formula & space group & system & functional & computed band gap [eV] \\
\hline
CdCN2 & R-3m & - & HSE06 & 3.64 \\
cubic CaSiO3 perovskite & Pm-3m & - & HSE06 & 5.89 \\
RbNi$_{3}$HgS$_{2}$ & #166 & - & PBEsol & 0.00 \\
Zn$_{3}$Ge$_{2}$Te$_{5}$ & #156 & start: r²SCAN & GW (G₀W₀@r2SCAN) & 1.61 \\
Nb$_{3}$GaB$_{5}$ & #189 & - & r2SCAN & 0.00 \\
thallium(I) hydroxide & #36 & - & HSE06+D3 & 1.88 \\
Rb2Te2 & Immm & - & G0W0 with spin-orbit coupling & 2.43 \\
RaGeTeO$_{6}$ & #149 & - & HSE06 & 4.76 \\